Calculated properties

Mn2Zn2N (P4/mmm), on the lattice of Mn2Cu2N / PBEsol+SOC / average DOS within approximately ±0.2 eV of the Fermi level: 0.584 states/eV per atom / largest local spin magnetic moment μ_spin: 3.098 μ_B / largest single-atom μ_orb (magnitude): 0.020 μ_B
TaNO (C2/m), -0.8% biaxial strain in the (100) plane / PBEsol (remark: doubtful) / electron band mass: 0.79 m_e
Nb3Ru4In (R-3m), -1.5% biaxial strain in the (0001) plane / HSE06 / average DOS within approximately ±0.2 eV of the Fermi level: 0.634 states/eV per atom / energy difference ΔE with respect to the unstrained lattice: 9.319 meV/atom / average in-plane stress (σxx + σyy)/2 (tensile > 0): -6.510 GPa
hexagonal TiWS4 (P-6m2, No. 187) / GFN1-xTB (tight binding) (remark: doubtful: it relaxed to a cell whose proportions differ from the given one's by over 8%) / bulk elastic modulus: 60 GPa
N (Immm), at 1.5 GPa / rev-vdW-DF2 / cell volume per atom: 16.7 Å³ per atom
CdMnSSe (Pmm2), no spin / PBEsol / calculated energy band gap: 0.00 eV
hexagonal SnMn3 (P6_3/mmc, No. 194) / PBEsol / lattice parameter a: 5.368 Å / c lattice constant: 4.248 Å / density: 8.883 g/cm3 / mean distance to the closest neighbouring atom: 2.494 Å / shortest Sn–neighbor distance in the first coordination shell: 2.688 Å / maximum distance from Sn to its first-shell neighbors: 2.718 Å
orthorhombic PdNbSi (Pnma, No. 62), +1% uniaxial deformation along [100] / r2SCAN+D3(BJ)+SOC / calculated energy band gap: 0.00 eV
TiNb4 (C2/m), +1.6% uniaxial strain along [100] / HSE06 / average DOS within approximately ±0.2 eV of the Fermi level: 0.994 states/eV per atom / energy difference ΔE with respect to the unstrained lattice: 2.069 meV/atom / uniaxial stress (tension positive): 2.588 GPa
tetragonal Cu4Pd (P4_2/m, No. 84), ε_biax = -1.2% in the (001) plane / MEAM (force field) / energy difference ΔE with respect to the unstrained lattice: 1.317 meV/atom / average in-plane stress (σxx + σyy)/2 (tensile > 0): -1.542 GPa
monoclinic Pd5Pt2 (C2/m, No. 12), ε_biax = +2% in the (001) plane / r2SCAN / lattice parameter a: 8.940 Å / lattice parameter b: 3.999 Å / c lattice constant: 6.002 Å / density: 14.37 g/cm3 / mean distance to the closest neighbouring atom: 2.731 Å / shortest Pd–neighbor distance in the first coordination shell: 2.719 Å
hexagonal GaNiSc (P-62m, No. 189) / r2SCAN / ΔHf: -0.69 eV/atom
orthorhombic Ga3CuAgNi3 (Pmm2, No. 25), at 12 GPa / r2SCAN / maximum distance from Cu to its first-shell neighbors: 2.664 Å / relative volume change: -6.882 %
H2VO3 (C2/c), spins ferromagnetic / r2SCAN+D3(BJ) / lattice parameter a: 10.43 Å / c lattice constant: 6.012 Å / density: 3.386 g/cm3 / β angle of the conventional unit cell: 124.3 degrees; vs observed: H2VO3 (duttonite, C2/c): density 3.24 g/cm³ (calculated from X-ray cell)
trigonal NiPt2Ti3Si3 (P3m1, No. 156) / HSE06 / calculated energy band gap: 1.35 eV
rhombohedral PtRuSr8O12 (R-3, No. 148) / r2SCAN / magnetization M: 0.09 μ_B/atom